First-principles data

Calculations on an O atom (bonded to 1 Ga and 2 Zn; 3.92 Å from the defect) at interstitial H (charge +1; as a hydroxyl; nearest metals Ga at 2.4 Å, Zn at 2.5 Å, Zn at 2.7 Å, Zn at 2.7 Å and Zn at 3.2 Å) in amorphous InGaZnO4 with a low mass density of 4.75 g cm⁻³ with DFT (r2SCAN) (remark: such values missed their lab check; a learned potential made the glass) yield a ¹⁷O C_Q of 5.44 MHz and an electric field gradient asymmetry parameter of 0.58.

With DFT (r2SCAN), we obtain for an O atom (bonded to 1 In, 1 Ga and 2 Zn at 1.83 to 2.19 Å) in amorphous In-Ga-Zn oxide (In:Ga:Zn = 2:1:1) (defect-free, quenched sample 4) (remark: such values missed their lab check; a learned potential made the glass) a ¹⁷O C_Q of -0.92 MHz and an electric field gradient asymmetry parameter of 0.86.